At the hybrid DFT (HSE06) level, AgF$_{3}$ (silver trifluoride) (R$\bar{3}$c, No. 167) shows an E$_{form}$ of -0.92 eV/atom.